crystal	space group	case	functional	energy relative to the unstrained structure [meV atom⁻¹]	stress in shear [GPa]
ordered Sn0.125Ge0.125Si0.75	Pm	+0.75% [100]/[001] shear strain	GFN1-xTB (tight binding)	0.115	0.214